r²SCAN+rVV10, quasi-harmonic to first order predicts that strontium dihydroxide (Pnma, No. 62) has a mean linear thermal expansion at 300 K by r2SCAN of 19.7 10⁻⁶/K, a mean Grüneisen parameter at 300 K by r2SCAN of 1.09 and a thermal pressure coefficient at 300 K by r2SCAN of 2.61 MPa/K.